At the r2SCAN+SOC level, holes in AlBa₃P₃ (Cmce, No. 64) (remark: The undoped crystal's own electrons and holes change the coefficient by 10 μV/K or more up to 10¹⁸ per cm³ at 900 K, and the second set's often at heavier doping and lower temperature too. Those values hang on the gap, and on giving electrons and holes the same relaxation time. r2SCAN usually makes a gap too narrow. HSE06 gives these bands a gap of 1.31 eV) shows a Seebeck coefficient at 900 K and a carrier concentration of 1e+18 cm⁻³ of 286 μV K⁻¹, a Seebeck coefficient at 900 K and a carrier concentration of 1e+19 cm⁻³ of 518 μV K⁻¹, a Seebeck coefficient at 900 K and a carrier concentration of 1e+20 cm⁻³ of 331 μV K⁻¹ and a Seebeck coefficient at 900 K and a carrier concentration of 1e+21 cm⁻³ of 145 μV K⁻¹. According to HSE06+SOC, holes in V₂ZrBaO₈ (P3̄m1, No. 164) has a Seebeck coefficient at 900 K and a carrier concentration of 1e+18 cm⁻³ of 784 μV K⁻¹, a Seebeck coefficient at 900 K and a carrier concentration of 1e+19 cm⁻³ of 586 μV K⁻¹, a Seebeck coefficient at 900 K and a carrier concentration of 1e+20 cm⁻³ of 389 μV K⁻¹ and a Seebeck coefficient at 900 K and a carrier concentration of 1e+21 cm⁻³ of 206 μV K⁻¹. According to r2SCAN+SOC, holes in BaAsS₂ (P2₁/c, No. 14) has a Seebeck coefficient at 900 K and a carrier concentration of 1e+18 cm⁻³ of 728 μV K⁻¹, a Seebeck coefficient at 900 K and a carrier concentration of 1e+19 cm⁻³ of 532 μV K⁻¹, a Seebeck coefficient at 900 K and a carrier concentration of 1e+20 cm⁻³ of 333 μV K⁻¹ and a Seebeck coefficient at 900 K and a carrier concentration of 1e+21 cm⁻³ of 129 μV K⁻¹. According to HSE06+SOC, holes in AuAgBa₄O₆ (Cmcm, No. 63) has a Seebeck coefficient at 900 K and a carrier concentration of 1e+18 cm⁻³ of 702 μV K⁻¹, a Seebeck coefficient at 900 K and a carrier concentration of 1e+19 cm⁻³ of 503 μV K⁻¹, a Seebeck coefficient at 900 K and a carrier concentration of 1e+20 cm⁻³ of 308 μV K⁻¹ and a Seebeck coefficient at 900 K and a carrier concentration of 1e+21 cm⁻³ of 134 μV K⁻¹. At the HSE06+SOC level, electron carriers in ZrCaN₂ (R3̄m, No. 166) shows a Seebeck coefficient at 900 K and a carrier concentration of 1e+18 cm⁻³ of -617 μV K⁻¹, a Seebeck coefficient at 900 K and a carrier concentration of 1e+19 cm⁻³ of -419 μV K⁻¹, a Seebeck coefficient at 900 K and a carrier concentration of 1e+20 cm⁻³ of -228 μV K⁻¹ and a Seebeck coefficient at 900 K and a carrier concentration of 1e+21 cm⁻³ of -79 μV K⁻¹. At the HSE06+SOC level, electron carriers in Ni₄Ti₂HfSb₄ (I4̄2m, No. 121) shows a Seebeck coefficient at 900 K and a carrier concentration of 1e+18 cm⁻³ of -220 μV K⁻¹, a Seebeck coefficient at 900 K and a carrier concentration of 1e+19 cm⁻³ of -482 μV K⁻¹, a Seebeck coefficient at 900 K and a carrier concentration of 1e+20 cm⁻³ of -314 μV K⁻¹ and a Seebeck coefficient at 900 K and a carrier concentration of 1e+21 cm⁻³ of -138 μV K⁻¹. According to r2SCAN+SOC, holes in NbInB₂O₆ (Pmn2₁, No. 31) has a Seebeck coefficient at 900 K and a carrier concentration of 1e+18 cm⁻³ of 744 μV K⁻¹, a Seebeck coefficient at 900 K and a carrier concentration of 1e+19 cm⁻³ of 546 μV K⁻¹, a Seebeck coefficient at 900 K and a carrier concentration of 1e+20 cm⁻³ of 349 μV K⁻¹ and a Seebeck coefficient at 900 K and a carrier concentration of 1e+21 cm⁻³ of 166 μV K⁻¹. At the r2SCAN+SOC level, electron carriers in Ir₂SrGe₂ (I4/mmm, No. 139) (remark: The undoped crystal's own electrons and holes change the coefficient by 10 μV/K or more up to 10²¹ per cm³ at 300 K, up to 10²¹ at 600 K and up to 10²¹ at 900 K, and the second set's often at heavier doping and lower temperature too. Those values hang on the overlap, and on giving electrons and holes the same relaxation time. HSE06 gives these bands no gap) shows a Seebeck coefficient at 900 K and a carrier concentration of 1e+18 cm⁻³ of -2 μV K⁻¹, a Seebeck coefficient at 900 K and a carrier concentration of 1e+19 cm⁻³ of -2 μV K⁻¹, a Seebeck coefficient at 900 K and a carrier concentration of 1e+20 cm⁻³ of -2 μV K⁻¹ and a Seebeck coefficient at 900 K and a carrier concentration of 1e+21 cm⁻³ of -2 μV K⁻¹. At the r2SCAN+SOC level, holes in AgLaSrSe₂S (Cmcm, No. 63) shows a Seebeck coefficient at 900 K and a carrier concentration of 1e+18 cm⁻³ of 729 μV K⁻¹, a Seebeck coefficient at 900 K and a carrier concentration of 1e+19 cm⁻³ of 531 μV K⁻¹, a Seebeck coefficient at 900 K and a carrier concentration of 1e+20 cm⁻³ of 336 μV K⁻¹ and a Seebeck coefficient at 900 K and a carrier concentration of 1e+21 cm⁻³ of 162 μV K⁻¹. At the r2SCAN+SOC level, electron carriers in ZrCu₂SeS₂ (C2/m, No. 12) (remark: The undoped crystal's own electrons and holes change the coefficient by 10 μV/K or more up to 10¹⁸ per cm³ at 600 K and up to 10¹⁹ at 900 K, and the second set's often at heavier doping and lower temperature too. Those values hang on the gap, and on giving electrons and holes the same relaxation time. r2SCAN usually makes a gap too narrow. HSE06 gives these bands a gap of 1.23 eV) shows a Seebeck coefficient at 900 K and a carrier concentration of 1e+18 cm⁻³ of -170 μV K⁻¹, a Seebeck coefficient at 900 K and a carrier concentration of 1e+19 cm⁻³ of -400 μV K⁻¹, a Seebeck coefficient at 900 K and a carrier concentration of 1e+20 cm⁻³ of -250 μV K⁻¹ and a Seebeck coefficient at 900 K and a carrier concentration of 1e+21 cm⁻³ of -65 μV K⁻¹. According to HSE06+SOC, electrons in hexagonal diamond Si (P63/mmc) has a Seebeck coefficient at 900 K and a carrier concentration of 1e+18 cm⁻³ of -632 μV K⁻¹, a Seebeck coefficient at 900 K and a carrier concentration of 1e+19 cm⁻³ of -476 μV K⁻¹, a Seebeck coefficient at 900 K and a carrier concentration of 1e+20 cm⁻³ of -286 μV K⁻¹ and a Seebeck coefficient at 900 K and a carrier concentration of 1e+21 cm⁻³ of -130 μV K⁻¹. At the r2SCAN+SOC level, holes in MgBaO₂ (P3₁21, No. 152) (remark: The holes are so heavy that they may hop rather than move in bands, which the calculation assumes) shows a Seebeck coefficient at 900 K and a carrier concentration of 1e+18 cm⁻³ of 871 μV K⁻¹, a Seebeck coefficient at 900 K and a carrier concentration of 1e+19 cm⁻³ of 673 μV K⁻¹, a Seebeck coefficient at 900 K and a carrier concentration of 1e+20 cm⁻³ of 474 μV K⁻¹ and a Seebeck coefficient at 900 K and a carrier concentration of 1e+21 cm⁻³ of 276 μV K⁻¹.